First-principles data

## adsorbed HI on Me-amd-precovered (3.1 nm⁻²) Ru(0001), 1.59 nm² cell, Me-amd: N,N'-dimethylacetamidinate
r²SCAN+rVV10//rev-vdW-DF2 results
remark: the same calculation in rev-vdW-DF2 missed its lab check on clean surfaces; an adsorbed state may be short-lived; the clean surface's cell may differ in width; it binds differently on the clean surface
adsorption energy difference from the bare surface (positive if weaker): 0.54 eV

## IrCl3 adsorbed on silicon-terminated IrSi(011) (lattice axes b < a < c) with a precoverage of 12.7 H per nm², supercell area of 1.57 nm²
rev-vdW-DF2 results
remark: this method missed its lab check on clean surfaces; it may split as it lands; a bond is so stretched that an adsorbate may be little more than its pieces; an adsorbed state may be short-lived
adsorption energy difference from the bare surface (positive if weaker): 0.65 eV

## AlH(CH3) adsorbed on Al-terminated RuAl(100) precovered with 1.9 chd per nm², 1.61 nm² cell, chd: 1,3-cyclohexadiene
r²SCAN+rVV10//rev-vdW-DF2 results
remark: the same calculation in rev-vdW-DF2 missed its lab check on clean surfaces; the clean surface's cell may differ in width
adsorption energy difference from the bare surface (positive if weaker): -0.10 eV

## O adatom on Rh(211) precovered with 5.6 O atoms per nm², 1.78 nm² surface supercell
optB88-vdW//rev-vdW-DF2 results
remark: the same calculation in rev-vdW-DF2 missed its lab check on clean surfaces; the layer rearranges into a higher form than its reference, and a lower one may exist; the clean surface's cell may differ in width
adsorption energy difference from the bare surface (positive if weaker): 0.73 eV

## SiHCl<sub>3</sub> on CoSi(100) (Co/Si termination) precovered by N,N′-diisopropylacetamidinate at 1.3 per nm², 1.56 nm² cell, iPr-amd: N,N'-diisopropylacetamidinate
RPBE//rev-vdW-DF2 results
remark: the same calculation in rev-vdW-DF2 missed its lab check on clean surfaces; a pose with a barely broken bond is lower; an adsorbed state may be short-lived; it may split as it lands; the clean surface's cell may differ in width; it binds differently on the clean surface
adsorption energy difference from the bare surface (positive if weaker): 1.01 eV

## NbI<sub>5</sub> adsorbate on the silicon-terminated (10-12) face of NbSi<sub>2</sub> already covered by 13.7 additional silicon atoms per square nanometer, 1.53 nm² surface supercell
r²SCAN+rVV10//rev-vdW-DF2 results
remark: the same calculation in rev-vdW-DF2 missed its lab check on clean surfaces; the surface itself rearranges; an adsorbed state may be short-lived; it may split as it lands; the layer has a lower arrangement that the search missed
adsorption energy difference from the bare surface (positive if weaker): 0.59 eV

## AlH(CH<sub>3</sub>)<sub>2</sub> on Al-terminated Al<sub>3</sub>Ti(110) with 3.6 preadsorbed CH<sub>3</sub>CH(CH<sub>3</sub>)O per nm², 1.4 nm² surface supercell
rev-vdW-DF2 results
remark: this method missed its lab check on clean surfaces; the layer rearranges into a higher form than its reference, and a lower one may exist; an adsorbed state may be short-lived; it binds differently on the clean surface
adsorption energy difference from the bare surface (positive if weaker): 0.76 eV

## AlCl3 on Al/Co-terminated CoAl(110) in the presence of preadsorbed CO (6.6 × 10¹⁴ cm⁻²), supercell area of 0.91 nm²
rev-vdW-DF2 results
remark: this method missed its lab check on clean surfaces; the layer rearranges into a higher form than its reference, and a lower one may exist; an adsorbed state may be short-lived; it may split as it lands
adsorption energy difference from the bare surface (positive if weaker): 0.59 eV

## CHOH adsorbed on Ir(111) precovered with 1.9 acac per nm², 1.61 nm² cell, acac: acetylacetonate
optB88-vdW//rev-vdW-DF2 results
remark: the same calculation in rev-vdW-DF2 missed its lab check on clean surfaces; the clean surface's cell may differ in width
adsorption energy difference from the bare surface (positive if weaker): 0.02 eV

## SiHI<sub>2</sub> on Si-terminated CoSi<sub>2</sub>(111) pre-covered with 3.4 EtCp nm⁻², 1.49 nm² surface supercell
r²SCAN+rVV10//rev-vdW-DF2 results
remark: the same calculation in rev-vdW-DF2 missed its lab check on clean surfaces; an adsorbed state may be short-lived; the layer has a lower arrangement that the search missed; the clean surface's cell may differ in width
adsorption energy difference from the bare surface (positive if weaker): 1.09 eV

## NiCp(NO) adsorbed on Ni-terminated δ-Ni2Si(100) (axes b < a < c) precovered with 22.9 Ni per nm², 1.05 nm² surface supercell
rev-vdW-DF2 results
remark: this method missed its lab check on clean surfaces; an adsorbate's ring lies on the surface, and has nearly left its metal
adsorption energy difference from the bare surface (positive if weaker): -0.85 eV

## SiH<sub>2</sub>I on Si-terminated Mo<sub>3</sub>Si(110) with 7.4 Br atoms per nm² preadsorbed, 1.35 nm² surface supercell
RPBE//rev-vdW-DF2 results
remark: the same calculation in rev-vdW-DF2 missed its lab check on clean surfaces; the layer rearranges into a higher form than its reference, and a lower one may exist; an adsorbed state may be short-lived
adsorption energy difference from the bare surface (positive if weaker): 1.97 eV

## Al(CH3CH(CH2)CH3)3 adsorbed on Al-terminated θ-CuAl2(001) precovered with 5.5 I per nm², 1.83 nm² surface supercell
rev-vdW-DF2 results
remark: this method missed its lab check on clean surfaces; it may split as it lands; an adsorbed state may be short-lived; the search may have missed a lower arrangement of the layer; it binds differently on the clean surface
adsorption energy difference from the bare surface (positive if weaker): 0.49 eV

## MoOCl3 adsorbed on Mo(110) precovered with 7.1 CH3 per nm², 1.12 nm² cell
rev-vdW-DF2 results
remark: this method missed its lab check on clean surfaces; the layer rearranges into a higher form than its reference, and a lower one may exist; an adsorbed state may be short-lived; it may split as it lands
adsorption energy difference from the bare surface (positive if weaker): 2.62 eV

## AlCl3 on Al/Sc-terminated Al3Sc(111) in the presence of preadsorbed chlorine (8.6 × 10¹⁴ atoms/cm²), supercell area of 1.16 nm²
r²SCAN+rVV10//rev-vdW-DF2 results
remark: the same calculation in rev-vdW-DF2 missed its lab check on clean surfaces; an adsorbed state may be short-lived; it binds differently on the clean surface
adsorption energy difference from the bare surface (positive if weaker): 1.47 eV

## Al(CH<sub>3</sub>)<sub>3</sub> adsorbed on the mixed aluminum/nickel-terminated (110) face of NiAl already covered with 7.5 CH<sub>3</sub> species per square nanometer, 0.94 nm² surface supercell
rev-vdW-DF2 results
remark: this method missed its lab check on clean surfaces; the layer has a lower arrangement that the search missed; it binds differently on the clean surface
adsorption energy difference from the bare surface (positive if weaker): 0.32 eV

## Pt(CH<sub>2</sub>CHCH<sub>2</sub>)<sub>2</sub> adsorbed on a PtSi(011) slab (axes b < a < c), Si-terminated and precovered with 15.8 Si per nm², 1.58 nm² surface supercell
r²SCAN+rVV10//rev-vdW-DF2 results
remark: the same calculation in rev-vdW-DF2 missed its lab check on clean surfaces; the surface itself rearranges; the search may have missed a lower arrangement of the layer; it binds differently on the clean surface
adsorption energy difference from the bare surface (positive if weaker): 1.17 eV

## SiH2Cl adsorbed on Ni/Si-terminated NiSi(111) precovered with 1.9 Me-amd per nm², 1.54 nm² cell, Me-amd: N,N'-dimethylacetamidinate
optB88-vdW//rev-vdW-DF2 results
remark: the same calculation in rev-vdW-DF2 missed its lab check on clean surfaces; the layer rearranges into a higher form than its reference, and a lower one may exist; the search may have missed a lower arrangement of the layer; the clean surface's cell may differ in width
adsorption energy difference from the bare surface (positive if weaker): -0.02 eV

## SiHCl2 adsorbed on Si-terminated MnP-type RhSi(011) (axes b < a < c) precovered with 4.4 PF3 per nm², 1.58 nm² surface supercell
optB88-vdW//rev-vdW-DF2 results
remark: the same calculation in rev-vdW-DF2 missed its lab check on clean surfaces; an adsorbed state may be short-lived
adsorption energy difference from the bare surface (positive if weaker): 1.23 eV

## MoH2Cp2 adsorbed on Si-terminated tetragonal MoSi2(112) precovered with 6.1 Cl per nm², 1.65 nm² surface supercell
optB88-vdW//rev-vdW-DF2 results
remark: the same calculation in rev-vdW-DF2 missed its lab check on clean surfaces; the surface itself rearranges; includes a transfer of charge that depends on the cell, and is probably overstated; an adsorbed state may be short-lived; the search may have missed a lower arrangement of the layer; may include a further rebuilding of the surface; it binds differently on the clean surface
adsorption energy difference from the bare surface (positive if weaker): 0.31 eV